Calculated properties

bare hexagonal La2O3(0001), Si atom (in Cl2HSi; bonded to H and 2 Cl, and to O of the surface) of reacted SiHCl3 (split into Cl2HSi (on La and O) and Cl (on La)), coverage 0.83 per nm² by r2SCAN+rVV10 (remark: other products may be lower) -> silicon–hydrogen bond length 1.46 angstrom, d<sub>min</sub>(Si–Cl) 2.06 angstrom, length of the longest silicon–chlorine bond 2.08 angstrom, r(Si_ads–O_surf) 1.60 angstrom, vertical distance above the highest heavy atom of the adsorbate-free surface 2.2 angstrom
pristine GaN (10-10) facet, Si atom (in Cl2HSi; bonded to H and 2 Cl, and to N of the surface) of reacted SiHCl3 (split into Cl2HSi (on Ga and N) and Cl (on Ga)), adsorbate coverage of 1.01 per nm² by r2SCAN+rVV10 (remark: other products may be lower) -> silicon–hydrogen bond length 1.46 angstrom, d<sub>min</sub>(Si–Cl) 2.03 angstrom, length of the longest silicon–chlorine bond 2.17 angstrom, r(Si_ads–N_surf) 1.72 angstrom, vertical distance above the highest heavy atom of the adsorbate-free surface 1.8 angstrom
AlN(0001) with 0.75 F per top-layer Al atom, Si atom (in ClH2Si; bonded to 2 H and Cl, and to F of the surface) of reacted SiH2Cl2 (split into ClH2Si (on Al and F) and Cl (on Al)), adsorbate coverage of 1.00 per nm² by r2SCAN+rVV10 (remark: the slab has an unscreened polarization field; other products may be lower) -> silicon–hydrogen bond length 1.46 angstrom, silicon–chlorine bond length 2.10 angstrom, r(Si_ads–F_surf) 1.66 angstrom, vertical distance above the highest heavy atom of the adsorbate-free surface 1.3 angstrom